Computed values

* AlBNAs (space group R3m): r2SCAN theoretical density 4.072 g/cm³, average distance from each atom to its closest neighbor 1.886 Å, cell length a 2.989 Å, lattice constant c 40.07 Å, average distance from the As site to the atoms in its nearest-neighbour shell 1.990 Å
* dipotassium hexachlorotungstate (K2WCl6) (space group Fm-3m, No. 225), ε_biax = -1% in the (001) plane: r2SCAN theoretical density 3.408 g/cm³, average distance from each atom to its closest neighbor 2.601 Å, min. Cl–1NN distance 2.364 Å, longest Cl bond length in the first coordination shell 2.374 Å, strain along the (001) plane normal 1.125 %
* TiV (space group I41/amd): PBEsol theoretical density 5.625 g/cm³, average distance from each atom to its closest neighbor 2.666 Å, cell length a 6.153 Å, lattice constant c 6.163 Å, mean V-site bond distance (CN = 8) 2.666 Å
* rock salt scandium(III) nitride, ε_biax = +3% in the (001) plane: PBEsol theoretical density 4.185 g/cm³, average distance from each atom to its closest neighbor 2.205 Å, min. N–1NN distance 2.205 Å, longest N bond length in the first coordination shell 2.303 Å, strain along the (001) plane normal -1.402 % [experiment: unstrained ScN (Fm-3m): density = 4.2 g/cm³]
* GaNb3 (space group Pm-3m, No. 221): r2SCAN theoretical density 8.440 g/cm³, average distance from each atom to its closest neighbor 2.894 Å, cell length a 4.093 Å, mean Ga-site bond distance (CN = 12) 2.894 Å
* TaVW2S8 (space group Pmm2): PBE+D3(BJ) theoretical density 6.749 g/cm³, average distance from each atom to its closest neighbor 2.395 Å, cell length a 3.192 Å, b lattice parameter 11.96 Å, lattice constant c 5.519 Å, mean V-site bond distance (CN = 6) 2.368 Å
* awaruite (FeNi3), ε_biax = +1% in the (001) plane: PBEsol theoretical density 9.010 g/cm³, average distance from each atom to its closest neighbor 2.464 Å, min. Ni–1NN distance 2.464 Å, longest Ni bond length in the first coordination shell 2.490 Å, strain along the (001) plane normal -1.138 %
* MoSe4Ta (space group P-6m2, No. 187): rev-vdW-DF2 theoretical density 7.696 g/cm³, average distance from each atom to its closest neighbor 2.573 Å, cell length a 3.378 Å, lattice constant c 12.94 Å, mean Se-site bond distance (CN = 3) 2.573 Å
* B2In2PSb3 (space group P3m1, No. 156): PBEsol theoretical density 5.768 g/cm³, average distance from each atom to its closest neighbor 2.314 Å, cell length a 3.953 Å, lattice constant c 13.78 Å, mean B-site bond distance (CN = 4) 2.324 Å
* MgPbSeTe (space group P3m1, No. 156): LDA theoretical density 5.526 g/cm³, average distance from each atom to its closest neighbor 2.727 Å, cell length a 4.234 Å, lattice constant c 8.481 Å, mean Mg-site bond distance (CN = 4) 2.617 Å
* STaTe (space group R3m, No. 160): r2SCAN+D3(BJ) theoretical density 8.200 g/cm³, average distance from each atom to its closest neighbor 2.576 Å, cell length a 3.500 Å, lattice constant c 19.51 Å, mean Ta-site bond distance (CN = 3) 2.467 Å
* FeTa (space group Cmmm, No. 65): PBEsol theoretical density 13.83 g/cm³, cell length a 3.307 Å, b lattice parameter 4.343 Å, mean Ta-site bond distance (CN = 14) 2.829 Å
* ordered Ta0.5Nb0.5Sb (space group Pc, No. 7): PBEsol theoretical density 10.38 g/cm³, average distance from each atom to its closest neighbor 2.770 Å, cell length a 5.226 Å, b lattice parameter 5.228 Å, lattice constant c 6.598 Å, ∠(a, c) of the conventional cell 113.3 degrees
* Sn2V2Te5 (space group P-3m1): rVV10 theoretical density 6.109 g/cm³, average distance from each atom to its closest neighbor 2.938 Å, cell length a 4.231 Å, lattice constant c 17.13 Å, mean Sn-site bond distance (CN = 6) 3.177 Å
* Mg2Cu3O5 (space group R3m): PBEsol theoretical density 4.653 g/cm³, average distance from each atom to its closest neighbor 1.939 Å, cell length a 3.197 Å, lattice constant c 38.61 Å, mean Cu-site bond distance (CN = 4) 1.942 Å
* yttrium sesquioxide (Y2O3) (space group C2/m, No. 12), external pressure of 2 GPa: PBEsol theoretical density 5.736 g/cm³, average distance from each atom to its closest neighbor 2.249 Å, smallest separation between any yttrium atom and another atom 2.179 Å [experiment: Y2O3 (cubic, Ia-3) at ambient pressure: density = 5.03 g/cm³ (X-ray density)]
* CaHf2Pb2 (space group P4/nmm, No. 129): PBEsol theoretical density 9.829 g/cm³, average distance from each atom to its closest neighbor 2.997 Å, cell length a 4.459 Å, lattice constant c 13.79 Å, average distance from the Hf site to the atoms in its nearest-neighbour shell 3.044 Å
* dihydrogen monoxide (H2O) (space group P4_2nm, No. 102): r2SCAN+D3(BJ) theoretical density 1.689 g/cm³, average distance from each atom to its closest neighbor 0.984 Å, cell length a 3.349 Å, lattice constant c 3.157 Å, smallest separation between any hydrogen atom and another atom 0.984 Å [experiment: H2O (ice Ih, P63/mmc): density = 0.92 g/cm³ (273 K)]
* CNa4S2Zn2 (space group P4/mmm, No. 123): PBE theoretical density 2.905 g/cm³, average distance from each atom to its closest neighbor 2.560 Å, cell length a 4.482 Å, lattice constant c 8.503 Å, mean Zn-site bond distance (CN = 2) 2.241 Å
* AgCd (space group Pm-3m, No. 221): r2SCAN theoretical density 9.782 g/cm³, average distance from each atom to its closest neighbor 2.896 Å, cell length a 3.344 Å, mean Cd-site bond distance (CN = 8) 2.896 Å [experiment: a = 3.32 Å (CsCl type)]
* N3NbTiV (space group P-6m2, No. 187), ordered, space group P-6m2, 0% unlike pairs: PBE theoretical density 6.585 g/cm³, average distance from each atom to its closest neighbor 2.135 Å, cell length a 2.875 Å, lattice constant c 16.46 Å
* Y3ScHg4 (space group Im-3m): PBE theoretical density 9.261 g/cm³, average distance from each atom to its closest neighbor 3.189 Å, cell length a 7.365 Å, mean Hg-site bond distance (CN = 8) 3.189 Å
* copper monoxide (CuO) (space group P6_3mc, No. 186): PBEsol theoretical density 5.995 g/cm³, average distance from each atom to its closest neighbor 1.898 Å, cell length a 3.084 Å, lattice constant c 5.350 Å, mean Cu-site bond distance (CN = 4) 1.931 Å [experiment: CuO (tenorite, C2/c): density = 6.4 g/cm³]
* GaN5Sc3Y (space group Cm, No. 8): PBEsol theoretical density 5.211 g/cm³, average distance from each atom to its closest neighbor 2.179 Å, cell length a 10.57 Å, b lattice parameter 3.187 Å, lattice constant c 7.796 Å, ∠(a, c) of the conventional cell 118.1 degrees
* ordered GaP0.125As0.75Sb0.125 (space group Pmm2, No. 25): PBEsol theoretical density 5.230 g/cm³, average distance from each atom to its closest neighbor 2.437 Å, cell length a 8.058 Å, b lattice parameter 8.061 Å, lattice constant c 5.670 Å, mean Ga-site bond distance (CN = 4) 2.465 Å
* Ca2O5Zn3 (space group Immm, No. 71): PBE theoretical density 4.782 g/cm³, average distance from each atom to its closest neighbor 2.092 Å, cell length a 3.206 Å, b lattice parameter 4.243 Å, lattice constant c 18.19 Å, average distance from the Zn site to the atoms in its nearest-neighbour shell 2.059 Å
* ordered Mg0.5Zn0.5S0.5Se0.5 (space group P3m1, No. 156): PBEsol theoretical density 3.697 g/cm³, average distance from each atom to its closest neighbor 2.384 Å, cell length a 4.003 Å, lattice constant c 6.498 Å, mean Mg-site bond distance (CN = 4) 2.471 Å
* Au6InSn (space group P4/mmm): PBE theoretical density 15.24 g/cm³, average distance from each atom to its closest neighbor 2.993 Å, cell length a 4.253 Å, mean Au-site bond distance (CN = 12) 3.010 Å
* Ni12SbSn3 (space group Pmm2, No. 25): PBEsol theoretical density 9.879 g/cm³, average distance from each atom to its closest neighbor 2.530 Å, cell length a 4.214 Å, b lattice parameter 5.262 Å, lattice constant c 8.961 Å, mean Ni-site bond distance (CN = 12) 2.597 Å
* NiIn2Bi2 (space group I4mm): PBE+D3(BJ) theoretical density 9.742 g/cm³, average distance from each atom to its closest neighbor 2.967 Å, cell length a 3.220 Å, lattice constant c 23.22 Å, mean Ni-site bond distance (CN = 12) 2.943 Å
* Ba2NbO6Ti (space group P4/mmm, No. 123): PBEsol theoretical density 6.504 g/cm³, average distance from each atom to its closest neighbor 2.167 Å, cell length a 4.029 Å, lattice constant c 8.044 Å, mean Ba-site bond distance (CN = 12) 2.848 Å
* ordered Mg0.5Zn0.5O (space group P3m1, No. 156), ordered, space group P3m1, 38% unlike pairs: PBE theoretical density 4.120 g/cm³, average distance from each atom to its closest neighbor 1.996 Å, cell length a 3.300 Å, lattice constant c 20.80 Å